First-principles data

At the optB88-vdW//rev-vdW-DF2 level, the reaction WOF4* → WOF3* + F* on Si-terminated tetragonal WSi2(112) precovered with 4.8 CH3 per nm² (1.24 nm² cell) (remark: the same calculation in rev-vdW-DF2 missed its lab check on clean surfaces' barriers; the layer rearranges into a higher form than its reference, and a lower one may exist) shows a transition-state energy relative to the adsorbed reactant of 1.14 eV and an ETS − E(gas-phase reactant) of 0.64 eV.
According to B3LYP-D4/C-PCM with no outer waters, aqueous [Zn(C5H7O2)2(H2O)2] (octahedral, singlet, ligand bound by 4 carbonyl O; ligand, in any protonation state: acetylacetonate) has a length of the O–H bond to the most positive H atom of 0.970 angstrom, a ZPE of 708.7 kJ mol⁻¹ and a Zn coordination number of 6.
At the r²SCAN level, an O atom (bonded to 2 In and 2 Ga; 3.99 Å from the defect) at interstitial H (charge -1; as a hydroxyl; nearest metals In at 2.4 Å, Ga at 2.6 Å, In at 2.6 Å, In at 2.7 Å and In at 2.8 Å) in amorphous In-Ga-O with In:Ga = 3:1 (remark: not checked against measurements; a learned potential made the glass; it may ionize in a larger cell; metals trap two of the electrons, and in HSE06 such forms are almost never as stable as charge +1; without the cell's charged background, about 0.2 eV higher per unit of positive charge; with the core hole its sign may differ) shows an O 1s binding energy shift in the initial-state approximation, relative to the O mean in the pristine film of -0.20 eV and an initial-state chemical shift of the O 1s XPS binding energy from the same atom's defect-free value of -0.03 eV.
According to rev-vdW-DF2, the CH₃CH₂OH* → CH₂CH₂OH* + H* step on the (0001) facet of Ru precovered with 1.3 DMBD per nm² (1.59 nm² cell, dmbd: 2,3-dimethylbutadiene) (remark: not checked against measurements) has a ΔE_rxn (species adsorbed separately) of -0.12 eV.
At the HSE06 level, the W–Al complex (W(Hf)–Al(Hf)) in m-hafnium dioxide (most stable geometry for each charge state) (remark: not checked against measurements) shows a defect relaxation volume for q = 0 of -9.7 Å³.
At the r2SCAN on HSE06 geometries level, the Pt interstitial in 4H-carborundum (4H polytype, charge -1, spin 1/2, about C1 symmetry, nucleus: C with 3 Si at 1.79 to 1.91 Å and 1 Pt at 2.02 Å, 2.39 Å from the atom with the most spin) shows a site spin magnetisation (Voronoi-cell integration) of 0.086 electrons.
According to LC-ωPBE-D3(BJ)/SMD//B3LYP-D4 with no outer waters, the aqueous conversion of [Sb(C2H4NO2)2(OH)(H2O)] (distorted pentagonal pyramidal, singlet, ligand bound by 2 amine N and 2 carboxyl O) to [Sb(C2H4NO2)2(OH)] (seesaw, singlet, ligand bound by 2 amine N and 1 carboxyl O) (balanced by liquid water; ligand, in any protonation state: glycinate) (remark: not checked against measurements) has a ΔG°(25 °C) of -8.1 kJ mol⁻¹.
At the r²SCAN level, NbAl3 (I4/mmm) (D022 structure, in uniaxial strain normal to (001), lateral lattice held) (remark: past the first instability in r2SCAN) shows an in-plane normal stress along [100] at maximum stress (tension positive) of 4.26 GPa, an in-plane normal stress perpendicular to [100] at maximum stress (tension positive) of 4.26 GPa, a minimum Nb–Al distance at maximum stress among atoms that are neighbors in the unstrained crystal of 2.71 angstrom, a d_max(Nb–Al) at peak stress over pairs that are neighbors at zero strain of 3.28 angstrom, a min. Al-Al distance at max. stress (neighbors defined at zero strain) of 2.71 angstrom and a maximum Al-Al distance at maximum stress among pairs that are neighbors at zero strain of 3.28 angstrom.
According to ωB97M-V//ωB97X-D3(BJ), the gas-phase formation of WH₄Cl and AlH₂Cl from WH₃Cl₂ and AlH₃ via ligand exchange (remark: not checked against measurements; strong spin-orbit coupling is left out) has a molar reaction enthalpy ΔrH at T = 298 K of -13.7 kJ mol⁻¹, a Gibbs free energy of reaction at 100 °C and 1 bar of -20.6 kJ mol⁻¹, a Gibbs free energy of reaction at 200 °C and 1 bar of -22.7 kJ mol⁻¹, a Gibbs free energy of reaction at 300 °C and 1 bar of -24.8 kJ mol⁻¹ and a Gibbs free energy of reaction at 400 °C and 1 bar of -27.0 kJ mol⁻¹.
At the r2SCAN on HSE06 geometries level, a substitutional Se impurity in C (carbon) (Fd3̄m, No. 227) (charge +1, spin 1/2, about Cs symmetry, nucleus: C with 4 C at 1.52 to 1.56 Å, 2.46 Å from the atom with the most spin) (remark: in a test radical the isotropic part was over 25% off the all-electron value) shows a ¹³C Fermi contact term a of 43.6 MHz and a dipolar ¹³C hyperfine coupling constant T (A∥ = a_iso + 2T) of 0.62 MHz.
At the ωB97X-D3(BJ) level, the transition state of the gas-phase oxidative addition Ir(hfac)(CO)2 + Si2H6 → Ir(SiH3)2(hfac)(CO)2 (singlet path; hfac: hexafluoroacetylacetonate) shows an absolute frequency of the imaginary mode of 233 1/cm and an overall charge on the first reactant's atoms by Hirshfeld (stockholder) partitioning of 0.09 e.
At the HSE06 level, the Ti–S complex (Ti(Al)–S(N)) in 2H-aluminium nitride (most stable geometry for each charge state) (remark: the pair may not be bound; not checked against measurements) shows a ΔV_rel (q = +2, EF = EV) of 14.5 Å³, a relaxation volume of the defect with charge +2, electron chemical potential at the CBM of 28.5 Å³, a strain derivative of the defect formation energy, dE_f/dε, for biaxial tension in the (001) plane, q = +2, EF at the VBM of -179 meV/% and a slope of defect formation energy vs. tensile strain, uniaxial stress along [100], charge +2, Fermi level at the valence band edge of -64 meV/%.
At the r2SCAN+rVV10 level, the band of the antisymmetric C-H stretch of CH3 bonded to Al (4 modes per cell) at the reacting site after the step O-SiMe3* + AlMe3 → O-AlMe2* + SiMe4 (earlier: SiMe3(NMe2) binds at O-H and loses NMe2 as HNMe2) on surface-hydroxylated α-Al₂O₃(0001) with bridge-bonded OH at an areal density of 15.3 nm⁻² (1.4 nm² supercell) (remark: the product may have lower forms) shows an average interatomic distance in the bonds that stretch of 1.098 angstrom and an axial component of the bond's Cartesian interatomic force constant of 29.3 eV/Å².
At the r²SCAN level, interstitial O near the Si(111)/SiO₂ interface (z = 5.6 Å into a-SiO₂ (z = 0 at interface 2), nearest bonded atoms 2 Si at q = 0 and 2 Si at q = -2) (remark: one site in one model; the defect moves or rebonds away from this site; its depth differs with its charge; the same calculation in HSE06 missed its lab check) shows a U_eff (q = -1) of -0.16 eV.
According to HSE06, vacant O site near the boundary between non-crystalline ZrO₂ and non-crystalline Al₂O₃ (distance from interface 1 into the amorphous Al₂O₃: 0.1 Å) (remark: one site in one model; the glass itself may hold the carrier; the defect moves or rebonds away from this site; this method missed its lab check) has a +1/-1 trap level above the valence band edge of amorphous ZrO₂ of 4.91 eV.
According to r2SCAN molecular dynamics, the recoil ejection of O from the surface of uncovered Cu₂O(111) substrate (outward normal impulse on the oxygen atom, bound to the surface via 3 copper neighbors and recessed 0.01 Å from the highest atom, 1.24 nm² simulation cell at 0 K) (remark: not checked against measurements) has an estimated outward translational energy of the desorbed O atom after a recoil of 7.197 eV of 0.20 eV and an estimated outward translational energy of the desorbed O atom after a recoil of 9.611 eV of 2.75 eV.
At the RPBE//rev-vdW-DF2 level, the reaction Al(N(CH3)3)* → Al* + N(CH3)3* on Al/Cu-terminated η2-CuAl(001) (axes b < c < a) (remark: this method puts whole depositions too far uphill) shows a ΔE_rxn (species adsorbed separately) of 0.10 eV.
According to HISS, the sulfur-vacancy–chlorine complex near the interface of amorphous-SiO₂-capped monolayer MoS₂ (1.5 Å from interface 1, on the MoS₂ monolayer side) (remark: one site in one model; a nearby site is lower; a lower state of another sort isn't counted; includes a wider rearrangement of the stack; not checked against measurements) has an energy released on binding a free Cl atom, Fermi level at the conduction band minimum of monolayer MoS₂ of 2.42 eV.
At the transition-state theory on rev-vdW-DF2//r2SCAN+rVV10 level, the reaction F* + H* → HF(g) (recombinative desorption) at two top atoms that face each other across a trough (Ge-F and Ge-H) on otherwise H-covered Si(110) (1.25 nm² cell) (remark: r2SCAN+rVV10 missed its lab check on barriers; the products lie above the transition state) shows a common logarithm of the reaction rate constant over the barrier (s⁻¹) at T = 400 °C of 1.3, a common logarithm of the reaction rate constant over the barrier (s⁻¹) at T = 600 °C of 4.3, a common logarithm of the reaction rate constant over the barrier (s⁻¹) at T = 800 °C of 6.2 and a common logarithm of the reaction rate constant over the barrier (s⁻¹) at T = 1000 °C of 7.4.
At the r2SCAN on r2SCAN+rVV10 geometries level, a Hf atom (bonded to 4 Br, and to F of the surface) of intact adsorbed HfBr4 on β-Si₃N₄ (0001) covered by 6.0 F and 6.0 NH per square nanometre (areal coverage of 0.67 per square nanometer) shows a ground-state q_Bader(Hf) of 2.21 e, a Bader atomic charge q(Hf) in the core-hole final state, hole charge counted of 2.10 e and a gain in QTAIM electron population of the adsorbate due to the core hole (exaggerates the charge transfer) of 0.08.
According to r²SCAN, a Zn atom (bonded to 3 O and 1 H; to 4 O without the defect; 1.69 Å from the defect) at an O vacancy holding one H (charge +1; as H on metal; the missing O was bonded to 1 Ga and 3 Zn; nearest metals Zn at 1.8 Å, Zn at 1.8 Å, Zn at 2.7 Å, Zn at 2.9 Å and Ga at 2.9 Å) in amorphous indium gallium zinc oxide with an atomic ratio of In:Ga:Zn = 1:3:6 (remark: such values missed their lab check; a learned potential made the glass; includes a lasting rearrangement of the glass) has a QCC C_Q for Zn-67 of -20.5 MHz and an asymmetry parameter of the nuclear quadrupole interaction of 0.75.
At the HSE06 level, C on O's site next to Y on Zr's site in HfZrO4 (Pc) (polar orthorhombic phase, Hf and Zr in alternate (001) planes, charge +2, spin 1/2, on the O site with 2 Hf and 2 Zr at a mean 2.19 Å, about C1 symmetry, nucleus: O with 1 C at 1.39 Å, 2 Zr at 2.19 to 2.36 Å and 1 Hf at 2.27 Å, 1.39 Å from the atom with the most spin) shows a p-orbital spin population in the atom's PAW sphere of 0.051 electrons.
According to r2SCAN-D4//ωB97X-D3(BJ), the gas-phase reaction between SiH(CH₃)₃ and GeH₂ yielding the insertion product CH₃Si(CH₃)₂GeH₃ (remark: the same calculation in ωB97M-V missed its lab check on activation energies; a lower saddle may exist) has a ΔH‡ (298 K, singlet path, vs. separated reactants) of -59.7 kJ mol⁻¹.
According to r²SCAN, a Zn atom (bonded to 4 O; 2.40 Å from the defect) at interstitial H (charge +1; as a hydroxyl; nearest metals Zn at 2.4 Å, In at 2.5 Å, Zn at 2.5 Å, In at 2.6 Å and Zn at 3.0 Å) in amorphous In-Zn-O with In:Zn = 1:3 (remark: not checked against measurements; a learned potential made the glass; without the cell's charged background, about 0.2 eV higher per unit of positive charge; with the core hole its sign may differ) has a Zn 1s binding energy shift in the initial-state approximation, relative to the Zn mean in the pristine film of 0.05 eV and an initial-state chemical shift of the Zn 1s XPS binding energy from the same atom's defect-free value of 0.37 eV.